Computed values

Within r2SCAN+SOC, the (11-20) surface of CaLaRh4In2 (space group P-6m2) (11.3 Å thick film) (remark: doubtful: it includes the strain energy of another functional's geometry) is found to have a surface formation energy of 1.10 J m-2.
Within r2SCAN, the (10-10) surface of Cd6S2Se3Te (space group P31m) (12.9 Å film) is found to have a surface formation energy of 0.36 J m-2.
Within mBEEF, the (100) surface of Cs2PbCl2At2 (space group I4/mmm) (14.1 Å thick film) (remark: doubtful: it includes the strain energy of another functional's geometry) is found to have a surface formation energy of 0.16 J m-2.
The (010) surface of BaAuSbSe3 (space group P21/m) (6.1 Å thick film) was studied in rev-vdW-DF2 (remark: doubtful: it includes the strain energy of another functional's geometry), where its surface formation energy equals 0.54 J m-2.